Task: estimate the TM result for the (001) surface of NiCu2Sn4 (C2/m) (10.3 Å film).
Answer: vacuum work function 4.32 eV

Task: estimate the r2SCAN+SOC result for a (11-20) slab of rhombohedral SrMg2Pt (R3m) (11.5 Å thick film).
Answer: vacuum work function 3.16 eV

Q: What does r2SCAN give for a (10-10) slab of hexagonal Sc3AgAl3Ge2 (P-62m) (11.7 Å thick film)?
A: The vacuum work function is 3.32 eV.

Q: What does BEEF-vdW give for a (11-20) slab of hexagonal Sc4GaGeC2 (P-6m2) (8.2 Å thick film)?
A: The vacuum work function is 3.22 eV.

Q: What does PBEsol give for a (100) slab of tetragonal TaFe2Pt (I-4m2) (3.7 Å thick film)?
A: The vacuum work function is 4.43 eV.

Task: estimate the r2SCAN result for a (001) slab of monoclinic Ca5Au2 (C2/c) (11.4 Å thick film).
Answer: vacuum work function 2.87 eV

Task: estimate the PBEsol result for a (10-10) slab of hexagonal Hf6PtTe2 (P-62m) (13.2 Å thick film).
Answer: vacuum work function 3.88 eV

Q: What does HISS give for a (11-20) slab of hexagonal CaY3 (P-6m2) (7.2 Å thick film)?
A: The vacuum work function is 2.88 eV.

Task: estimate the PBEsol result for a (001) slab of orthorhombic MgScPt (Pnma) (8.3 Å thick film).
Answer: vacuum work function 3.46 eV

Q: What does r2SCAN give for a (110) slab of tetragonal Ni4ZnAl3 (P4/mmm) (8.1 Å thick film)?
A: The vacuum work function is 4.87 eV.

Q: What does BEEF-vdW give for the (100) surface of Sc4AsS3 (I4/mmm) (13.1 Å film)?
A: The vacuum work function is 3.34 eV.

Task: estimate the HSE06 result for a (110) slab of tetragonal Mg2Hf2Ti (I4/mmm) (6.4 Å thick film).
Answer: vacuum work function 3.74 eV

Q: What does PBEsol give for a (010) slab of orthorhombic NbVC (Pnma) (8.9 Å thick film)?
A: The vacuum work function is 3.54 eV.

Task: estimate the r2SCAN result for a freestanding sheet of rhombohedral Ti2PS2 (R-3m) (3L).
Answer: vacuum work function 5.70 eV

Q: What does HSE06 give for a (11-20) slab of hexagonal Y4InSnC2 (P-6m2) (8.9 Å thick film)?
A: The vacuum work function is 2.66 eV.

Task: estimate the r2SCAN+SOC result for a (110) slab of orthorhombic CaPtAl4 (Cmcm) (4.0 Å thick film).
Answer: vacuum work function 3.76 eV

Q: What does BEEF-vdW give for a film with its surfaces parallel to the (001) planes of YCoAl2 (≈14 Å thick, Al → Ga substitution at the outermost Al sites)?
A: The vacuum work function is 4.35 eV.

Q: What does rev-vdW-DF2 give for a (0001) slab of hexagonal RhAl3 (P6_3/mmc) (3.9 Å thick film)?
A: The vacuum work function is 3.40 eV.

Q: What does PBEsol give for a (100) slab of tetragonal TiTaNb (I4mm) (4.9 Å thick film)?
A: The vacuum work function is 3.69 eV.

Task: estimate the PBEsol result for a (10-10) slab of hexagonal Hf6CuTe2 (P-62m) (6.5 Å thick film).
Answer: vacuum work function 3.75 eV

Task: estimate the PBEsol result for a (110) slab of tetragonal Sc2RuBi (P4/mmm) (6.9 Å thick film).
Answer: vacuum work function 3.92 eV

Q: What does HSE06 give for a (001) slab of rock-salt PuSb (12.3 Å thick film)?
A: The vacuum work function is 4.20 eV.

Task: estimate the LDA result for a (100) slab of tetragonal Sc2PdSi2 (P4/mbm) (9.5 Å thick film).
Answer: vacuum work function 3.85 eV

Q: What does LDA give for a (11-20) slab of rhombohedral BaIr (R-3m) (4.4 Å thick film)?
A: The vacuum work function is 2.24 eV.